Computed values

PBEsol run on orthorhombic intermetallic Ba₂MgBi₂ (space group Cmc2₁, no. 36), (1 0 0) facet, 9.9 Å slab finished: ionization potential = 3.50 eV
r²SCAN+SOC run on tetragonal InAl₄N₅ (indium aluminum nitride) (space group I4̄, no. 82), (1 0 0) facet, 3.5 Å slab finished: ionization potential = 5.87 eV
HSE06+D3 run on hexagonal SbSeCl (space group P6₃mc, no. 186), two-dimensional crystal, 1-layer (remark: doubtful) finished: ionization potential = 7.09 eV
HSE06+D3 run on triclinic Bi₃Sb₃S₂Te₇ (space group P1, no. 1), two-dimensional crystal, 1-layer (remark: doubtful) finished: ionization potential = 5.49 eV